DFT results

formula & symmetry & method & magnetic moment [μB/atom] \\
\hline
YCsO2 & No. 166 & r2SCAN+rVV10 & 0.0 \\
RuMoGe & No. 216 & r2SCAN meta-GGA & 0.0 \\
ZnHg3As2Br2 & No. 7 & r2SCAN meta-GGA & 0.0 \\
Pd2Li2H3 & No. 123 & DFT (PBEsol) & 0.0 \\
InZnNS & No. 156 & r2SCAN+rVV10 & 0.0 \\
In5Cu2O4Cl4 & No. 59 & r2SCAN meta-GGA & 0.0 \\
GaVO4 & C2221 & r2SCAN+U & 0.0 \\
Pt3Rb4S5 & No. 161 & r2SCAN meta-GGA & 0.0 \\